{"formula": "OCH3-terminated α-cristobalite SiO2(101) (4.9 OCH3/nm²)", "case": "(dimethylamino)trimethylsilane adsorbed, 1.63 nm² surface unit cell", "xc": "optB88-vdW//r²SCAN+rVV10", "remark": "not checked against measurements; a lower, reacted state exists", "molecular adsorption energy (negative if bound) [eV]": -0.64}
{"formula": "TiN(111) capped with a complete F layer in place of the next N layer", "case": "(dimethylamino)trimethylsilane adsorbed, 0.93 nm² surface unit cell", "xc": "RPBE//r²SCAN+rVV10", "remark": "not checked against measurements", "molecular adsorption energy (negative if bound) [eV]": 0.34}
{"formula": "OH-terminated wz-CoO(0001), 5.7 bridge-bonded OH per nm², a model for cobalt's native oxide", "case": "H2O adsorbed on a full inhibitor layer of aniline (bound by aniline + OH* → C6H6N* + H2O; 3.6 per nm²), 1.40 nm² surface unit cell", "xc": "HSE06-D3(BJ)//r²SCAN+rVV10", "remark": "r2SCAN+rVV10 missed its lab check on layers' densities and losses; includes a rearrangement of the surface", "molecular adsorption energy (negative if bound) [eV]": -0.90}
{"formula": "Ru(0001) (clean surface)", "case": "RuO4 adsorbed on a full inhibitor layer of acetic acid (bound by AcOH → C2H3O2* + ½ H2; 7.6 per nm²), 1.57 nm² surface unit cell", "xc": "optB88-vdW//r²SCAN+rVV10", "remark": "not checked against measurements; the adsorbed precursor is ionized, so this holds only at about one per cell", "molecular adsorption energy (negative if bound) [eV]": -1.17}
{"formula": "Cu(100) (clean surface)", "case": "HfCl4 adsorbed, 1.01 nm² surface unit cell", "xc": "optB88-vdW//r²SCAN+rVV10", "remark": "not checked against measurements", "molecular adsorption energy (negative if bound) [eV]": -1.16}
{"formula": "a-HfO2 (6.7 OH/nm²)", "case": "methoxo(methyl)bis(methylcyclopentadienyl)hafnium adsorbed on a full inhibitor layer of (dimethylamino)trimethylsilane (bound by SiMe3(NMe2) + H* → SiC3H9* + C2H7N; 2.5 per nm²), less one molecule per cell,, 1.19 nm² surface unit cell", "xc": "rev-vdW-DF2//r²SCAN+rVV10", "remark": "not checked against measurements; one patch of a glass that a learned potential made", "molecular adsorption energy (negative if bound) [eV]": -0.95}
{"formula": "a-Si3N4 slab terminated by NH2 (4.3 nm⁻²) and NH (4.3 nm⁻²)", "case": "(cyclopentadienyl)tris(dimethylamido)hafnium adsorbed on a full inhibitor layer of 1,2,4-triazole (bound by triazole + NH2* → C2H2N3* + NH3; 3.4 per nm²), 1.16 nm² surface unit cell", "xc": "HSE06-D3(BJ)//r²SCAN+rVV10", "remark": "not checked against measurements; one patch of a glass that a learned potential made; the slab has a lower form", "molecular adsorption energy (negative if bound) [eV]": -0.82}
{"formula": "a-Al2O3 (7.2 OH/nm²)", "case": "Mo(C6H6)2 adsorbed on a full inhibitor layer of aniline (bound by aniline + OH* → C6H6N* + H2O; 4.5 per nm²), less one molecule per cell,, 1.11 nm² surface unit cell", "xc": "optB88-vdW//r²SCAN+rVV10", "remark": "not checked against measurements; a structure isn't fully relaxed; one patch of a glass that a learned potential made; the slab has a lower form", "molecular adsorption energy (negative if bound) [eV]": -0.83}
{"formula": "W(110) (clean surface)", "case": "HfCl4 adsorbed on a full inhibitor layer of 1,2-ethanedithiol (bound by ethanedithiol → C2H4* + 2 S* + H2; 2.0 per nm²), 1.48 nm² surface unit cell", "xc": "optB88-vdW//r²SCAN+rVV10", "remark": "not checked against measurements; the inhibitors move aside, over an unknown barrier", "molecular adsorption energy (negative if bound) [eV]": -1.05}
{"formula": "Mo(110) (clean surface)", "case": "MoO2Cl2 adsorbed on a full inhibitor layer of 1,3-dimethylimidazol-2-ylidene (bound by IMe → C5H7N2* + ½ H2; 2.6 per nm²), 1.54 nm² surface unit cell", "xc": "optB88-vdW//r²SCAN+rVV10", "remark": "not checked against measurements; the inhibitors move aside, over an unknown barrier", "molecular adsorption energy (negative if bound) [eV]": -1.53}
{"formula": "hydroxylated m-ZrO2(-111) with 4.5 bridging OH/nm²", "case": "MoO2Cl2 adsorbed on a full inhibitor layer of butylphosphonic acid (bound by BuPO3H2 + OH* → PC4H10O3* + H2O; 4.5 per nm²), 1.33 nm² surface unit cell", "xc": "r²SCAN+rVV10", "remark": "not checked against measurements; the reference layer relaxed to a lower form", "molecular adsorption energy (negative if bound) [eV]": -0.52}
{"formula": "Cu2O(100) with 5.6 bridging OH per nm² (a model of copper's native oxide)", "case": "dicarbonyl(methylcyclopentadienyl)(nitrosyl)molybdenum adsorbed, 1.43 nm² cell", "xc": "HSE06-D3(BJ)//r²SCAN+rVV10", "remark": "not checked against measurements", "molecular adsorption energy (negative if bound) [eV]": -1.03}